Simulation summary

hybrid DFT (HSE06) gives AlW₃Mo₄ [Pmmm, orthorhombic] an average DOS within approximately ±0.2 eV of the Fermi level of 0.631 states/eV per atom.
CHGNet 0.3.0 (machine-learned potential) gives ordered Sn₀.₂₅Si₀.₇₅ [Imm2, orthorhombic] ([001] axis strained uniaxially by +1.6%) a cell volume per atom of 23.9 Å³ per atom.
DFT (PBEsol) gives Bi₂CdTe₂Se₂ [C2, monoclinic] a formation energy of -0.20 eV/atom.
DFT (r2SCAN) predicts that InNb₅ [P4/mmm, tetragonal] has a 300 K lattice-scattering resistivity in the basal plane of 24.05 μΩ·cm, a phonon-limited electrical resistivity ρc at 300 K of 49.06 μΩ·cm, a λe-ph of 0.599 and an electronic mean free path at T = 300 K of 4.456 nm.
MS2 gives InAu [I4₁/amd, tetragonal] an average DOS within approximately ±0.2 eV of the Fermi level of 0.404 states/eV per atom.
DFT (r2SCAN) gives NbY₃N₄ [Cmmm, orthorhombic] an average DOS within approximately ±0.2 eV of the Fermi level of 0.239 states/eV per atom.
DFT (PBEsol) predicts that ordered In₀.₇₅Al₀.₂₅As₀.₅Sb₀.₅ [Pmm2, orthorhombic] ([010] axis strained uniaxially by +2%) (remark: without LO-TO splitting) has a highest phonon wavenumber at q = 0 (without LO–TO splitting) of 312 1/cm.
SOGGA predicts that VRbOBr₄ [C2, monoclinic] has a formation energy of -1.43 eV/atom.
rVV10 gives ordered W₀.₅Mo₀.₅S₀.₅Se₁.₅ [Pmn2₁, orthorhombic] a bulk modulus B of 52 GPa.
In experiments on WMnSr2O6 (Fm-3m), the density is 6.59 g/cm³ (cubic, (NH4)3FeF6 type, calculated from lattice constant) and a = 8.01 Å (cubic, (NH4)3FeF6 type). hybrid DFT (HSE06) gives cubic double perovskite WMnSr₂O₆ a ρ_calc of 6.511 g/cm³, an average nearest-neighbor distance of 2.114 Å, an a-axis lattice constant of 8.043 Å and an average nearest-neighbor distance around Sr (CN = 12) of 2.846 Å.
MACE-MPA-0 (machine-learned potential) gives NiCuRu₂ [Pmm2, orthorhombic] a frequency of the lowest Γ-point optical mode (negative values denote imaginary frequencies) of 122.2 1/cm.
PET-MAD-S 1.6 (machine-learned potential) predicts that Ga₂InB₂P₅ [R3m, rhombohedral] has a Voigt–Reuss–Hill shear modulus of 59.67 GPa, an E_Hill of 148.1 GPa, an elastic stiffness constant C11 of 163.5 GPa, an elastic stiffness constant C12 of 50.15 GPa, an elastic stiffness constant C13 of 50.16 GPa and an elastic stiffness constant C33 of 239.9 GPa.
hybrid DFT (HSE06) predicts that CdSn₅Se₆ [C2/m, monoclinic] has a computed bandgap of 0.36 eV.
hybrid DFT (HSE06) gives Pd₃Pt₂ [I4/mmm, tetragonal] (remark: without LO-TO splitting) a highest phonon wavenumber at q = 0 (without LO–TO splitting) of 202 1/cm.
r2SCAN+SOC predicts that IrPt3Rh4 [R-3m] (at 3 GPa) has a cell volume per atom of 14.2 Å³ per atom.
DFT (r2SCAN) predicts that ZnW₂O₄ [Fd3̄m, cubic] has an average DOS within approximately ±0.4 eV of the Fermi level of 0.383 states/eV per atom.